Calculated properties

According to SOGGA, orthorhombic GaAlFe (Fdd2) has a bulk modulus of 164 GPa.
At the MACE-MPA-0 (machine-learned potential) level, SrLa2SnO6 (R3) shows a bulk modulus of 101 GPa.
According to PBEsol, triclinic Hg3Cd3S2Se4 (P1) has a bulk modulus of 54 GPa.
According to PET-OMat-S+D3(BJ) (machine-learned potential), orthorhombic Al6As5Sb (Pmm2) has a bulk modulus of 69 GPa.
At the PBEsol level, rhombohedral In7P2As3Sb2 (R3m) shows a bulk modulus of 53 GPa.
At the PBEsol level, orthorhombic Cu2BeBr2Cl2 (Fmm2) shows a bulk modulus of 32 GPa.
According to PBEsol, orthorhombic MoW2TiSi8 (Pmmm) has a bulk modulus of 206 GPa.
According to r²SCAN, ScCuOTe (P4/nmm) has a bulk modulus of 89 GPa.
According to vdW-DF2, rhombohedral AuK2F (R-3m) has a bulk modulus of 21 GPa.
At the PBEsol level, cubic Al7Ni (Fm-3m) shows a bulk modulus of 103 GPa.
According to PBEsol, Co2Ni4In2BC (I4/mmm) has a bulk modulus of 203 GPa.
At the MACE-MPA-0 (machine-learned potential) level, cubic TaRb2Cl6 (Fm-3m) shows a bulk modulus of 13 GPa.
According to PET-OMAD-S (machine-learned potential), tetragonal HgCdS2 (I-42d) has a bulk modulus of 59 GPa.
At the PBEsol level, triclinic ZnCuAgSiTe3Se (P1) shows a bulk modulus of 57 GPa.
Experimentally, MgGeO3 (Pnma) has a bulk modulus of 229 GPa (perovskite). At the MACE-MPA-0 (machine-learned potential) level, perovskite magnesium metagermanate shows a bulk modulus of 189 GPa.
At the HISS level, MgLu3O (Pm-3m) shows a bulk modulus of 77 GPa.
According to HSE06, cubic PtCo3Mg4Sb4 (P-43m) has a bulk modulus of 100 GPa.
At the PBEsol level, tetragonal AuRb2H5 (I4mm) shows a bulk modulus of 13 GPa.
According to PET-OMAD-S (machine-learned potential), Nb4W3Mo2 (P-3m1) has a bulk modulus of 218 GPa.
In the lab, Na2S (Fm-3m) shows a bulk modulus of 49.4 GPa (antifluorite, isothermal, literature value used as model input). According to PBEsol, antifluorite disodium sulfide (Fm-3m) has a bulk modulus of 32 GPa.
According to PET-OMAD-S (machine-learned potential), orthorhombic Cu2Ru4MoW (Amm2) has a bulk modulus of 280 GPa.
According to PBEsol, cubic SnCu2Y (Fm-3m) has a bulk modulus of 100 GPa.
According to SevenNet-l3i5 (machine-learned potential), orthorhombic Au2TiSc (Pmma) has a bulk modulus of 114 GPa.
According to PBEsol, MgZnHg2S4 (I-42m) has a bulk modulus of 64 GPa.